Calculated properties

According to RPBE, a Si vacancy (Vac_Si) in hexagonal VSi2 (vanadium silicide) in P6222, No. 180 (remark: the same calculation in r2SCAN missed its lab check on diffusion in compounds) has a migration barrier (in the basal plane) of 0.54 eV, an activation energy of diffusion, formation plus migration (in the basal plane, stoichiometric crystal at 300 °C) of 2.46 eV, a migration barrier (along c) of 0.69 eV and an activation energy of diffusion, formation plus migration (along c, stoichiometric crystal at 300 °C) of 2.61 eV.

At the PBEsol on r²SCAN geometries level, Pt migration by the interstitial mechanism in NiSi in Pnma (axes b < a < c) (remark: not checked against measurements) shows a migration barrier (along [010]) of 2.82 eV, a migration barrier (within the (100) plane) of 3.09 eV, a migration barrier (in all three dimensions) of 3.09 eV, a solution energy at the highest saddle (against bulk Pt) of 3.37 eV, an energy of the true interstitial above the lowest form, where it takes a host atom's site of 1.90 eV and a migration barrier as a true interstitial, never resting on a host atom's site of 0.99 eV.

At the DFT-r2SCAN level, diffusion of interstitial Na in tetragonal MoSi2 (molybdenum silicide) in I4/mmm, No. 139 (remark: not checked against measurements) shows a migration barrier (within the (001) plane) of 2.03 eV and a migration barrier (in all three dimensions) of 3.17 eV.

At the optB86b-vdW on r²SCAN geometries level, Si diffusing by the vacancy mechanism in trigonal Nb2N (niobium nitride) in P-31m, No. 162 (on Nb's site, paired with a vacancy of Nb) (remark: not checked against measurements; activation energies built on it missed their lab check) shows a migration barrier (in all three dimensions) of 3.12 eV and a top of the highest hop in which the guest moves (above the lowest guest-vacancy pair) of 2.96 eV.

According to DFT-HSE06, diffusion of interstitial Zr in alpha-Al2O3 in R-3c, No. 167 (path: the lowest for long-range travel along one line, charge +2) (remark: not checked against measurements) has a migration barrier of 2.79 eV.

According to DFT-PBEsol, diffusion of interstitial S in 4H-SiC in P63mc, No. 186 (path: the lowest for long-range travel within one plane, charge 0) (remark: not checked against measurements) has a migration barrier of 1.22 eV.

According to RPBE on r²SCAN geometries, Ta diffusing by the vacancy mechanism in cubic NiAl intermetallic in Pm-3m, No. 221 (on Al's site, paired with a vacancy of Al) (remark: not checked against measurements; an upper bound; activation energies built on it missed their lab check) has a migration barrier (in all three dimensions) of 1.90 eV and a top of the highest hop in which the guest moves (above the lowest guest-vacancy pair) of 1.90 eV.

At the HSE06 on r²SCAN geometries level, Cu migration by the vacancy mechanism in NbC in Fm-3m (on Nb's site, paired with a vacancy of Nb) (remark: not checked against measurements; a hybrid on so coarse a k-mesh is unreliable in a metal; activation energies built on it missed their lab check) shows a migration barrier (in all three dimensions) of 3.79 eV.

At the DFT-PBEsol level, migration of the O_S–V_S pair in zinc blende ZnS in F-43m, No. 216 (path: the lowest for long-range travel, charge 0) (remark: not checked against measurements) shows a migration barrier of 2.60 eV.

According to DFT-PBEsol, the vacancy (V_Al) in cubic Al in Fm-3m, No. 225 (in a larger cell of 256 sites) (remark: the same calculation in r2SCAN missed its lab check on diffusion in compounds, but not in pure metals) has a migration barrier of 0.63 eV.

At the DFT-r2SCAN level, As migration by the vacancy mechanism in fluorite-type CoSi2 in Fm-3m (path: the lowest for long-range travel, on Si's site, paired with a vacancy of Si) (remark: not checked against measurements) shows a migration barrier of 2.03 eV.

At the PBEsol on r²SCAN geometries level, diffusion of interstitial Co in cubic W in Pm-3n, No. 223 (remark: not checked against measurements; activation energies built on it missed their lab check) shows a migration barrier (in all three dimensions) of 0.55 eV.